r2SCAN+rVV10 run on two-dimensional NbOBr₂ monolayer with the NbOI₂-type lattice, at -1% biaxial strain, uniform polarization reversal at fixed lattice, at the transition state (remark: not checked against measurements) finished: closest Nb–O contact around 6-coordinate Nb = 1.86 Å, longest Nb-O distance for 6-coordinate Nb = 1.97 Å, closest Nb–Br contact around 6-coordinate Nb = 2.58 Å, longest Nb-Br distance for 6-coordinate Nb = 2.67 Å